DFT results

Formula & Case & Method & Remark & Result \\
\hline
Hf on Ta's site in amorphous Ta50Si20N30 & mean over sites & r2SCAN & not checked against measurements; a learned potential made the glass; sites were chosen for an easy hop of the host's atom & binding energy to a neighboring Ta vacancy (positive = attractive) 0.27 eV; jump barrier into an adjacent tantalum vacancy 1.53 eV; activation energy offset from tantalum self-diffusion by vacancy hopping (migration energy difference minus vacancy binding energy) -0.67 eV \\
niobium in place of an tantalum atom in amorphous TaB$_{2}$ & averaged over sites & PBEsol on r2SCAN geometries & not checked against measurements; a learned potential made the glass; sites were chosen for an easy hop of the host's atom & binding energy to a neighboring Ta vacancy (positive = attractive) 0.01 eV; jump barrier into an adjacent tantalum vacancy 1.88 eV; activation energy offset from tantalum self-diffusion by vacancy hopping (migration energy difference minus vacancy binding energy) -0.10 eV \\
zirconium in place of an tantalum atom in amorphous Cu$_{50}$Ta$_{50}$ & averaged over sites & RPBE on r2SCAN geometries & not checked against measurements; a learned potential made the glass; only 1 site gave a value; sites were chosen for an easy hop of the host's atom & binding energy to a neighboring Ta vacancy (positive = attractive) 0.75 eV \\
silicon in place of an tantalum atom in amorphous Ta$_{40}$W$_{35}$Si$_{25}$ & averaged over sites & RPBE on r2SCAN geometries & not checked against measurements; a learned potential made the glass; some hops differ from the host atom's; only 2 sites gave a value; sites were chosen for an easy hop of the host's atom & binding energy to a neighboring Ta vacancy (positive = attractive) -0.04 eV; activation energy offset from tantalum self-diffusion by vacancy hopping (migration energy difference minus vacancy binding energy) -0.67 eV \\
zinc in place of an tantalum atom in amorphous Ta$_{75}$Si$_{25}$ & averaged over sites & RPBE on r2SCAN geometries & not checked against measurements; a learned potential made the glass; sites were chosen for an easy hop of the host's atom & binding energy to a neighboring Ta vacancy (positive = attractive) 0.18 eV \\
beryllium in place of an tantalum atom in amorphous Ta$_{4}$N & averaged over sites & r2SCAN & not checked against measurements; a learned potential made the glass; some hops differ from the host atom's; sites were chosen for an easy hop of the host's atom & binding energy to a neighboring Ta vacancy (positive = attractive) -0.17 eV; activation energy offset from tantalum self-diffusion by vacancy hopping (migration energy difference minus vacancy binding energy) 0.11 eV \\
gallium in place of an tantalum atom in amorphous Ta$_{39}$Al$_{14}$N$_{47}$ & averaged over sites & r2SCAN & not checked against measurements; a learned potential made the glass; some hops don't start from their lowest state; sites were chosen for an easy hop of the host's atom & binding energy to a neighboring Ta vacancy (positive = attractive) -0.14 eV; jump barrier into an adjacent tantalum vacancy 0.16 eV; activation energy offset from tantalum self-diffusion by vacancy hopping (migration energy difference minus vacancy binding energy) -1.37 eV \\
bismuth in place of an tantalum atom in amorphous Ta$_{4}$N & averaged over sites & r2SCAN & not checked against measurements; a learned potential made the glass; some hops differ from the host atom's; only 2 sites gave a value; sites were chosen for an easy hop of the host's atom & binding energy to a neighboring Ta vacancy (positive = attractive) 0.66 eV \\
Zn on Ta's site in amorphous Ta50Si20N30 & mean over sites & r2SCAN & not checked against measurements; a learned potential made the glass; sites were chosen for an easy hop of the host's atom & binding energy to a neighboring Ta vacancy (positive = attractive) 0.13 eV \\
Pd on Ta's site in amorphous Ta4N & mean over sites & RPBE on r2SCAN geometries & not checked against measurements; a learned potential made the glass; sites were chosen for an easy hop of the host's atom & binding energy to a neighboring Ta vacancy (positive = attractive) 0.02 eV; jump barrier into an adjacent tantalum vacancy 0.89 eV; activation energy offset from tantalum self-diffusion by vacancy hopping (migration energy difference minus vacancy binding energy) -0.02 eV \\
sodium in place of an tantalum atom in amorphous Ta$_{39}$Al$_{14}$N$_{47}$ & averaged over sites & RPBE on r2SCAN geometries & not checked against measurements; a learned potential made the glass; only 2 sites gave a value; sites were chosen for an easy hop of the host's atom & binding energy to a neighboring Ta vacancy (positive = attractive) -0.57 eV; jump barrier into an adjacent tantalum vacancy 0.50 eV; activation energy offset from tantalum self-diffusion by vacancy hopping (migration energy difference minus vacancy binding energy) -0.48 eV \\